First-principles data

compound, symmetry, system, theory, result
Gd2MgPtO6, P2_1/c, -, DFT-r2SCAN, cell volume per atom 11.8 A^3/atom
indium tellurate (In2TeO6), P4_2/mnm, (1 0 1)-oriented surface, DFT-r2SCAN, γ_surf 1.35 J m-2
Ti2InN MAX phase, -, -, DFT-PBEsol, K0 150 GPa
Th5Pb3, P63/mcm, -, DFT-r2SCAN, shear modulus 33 GPa; modulus of elasticity 86 GPa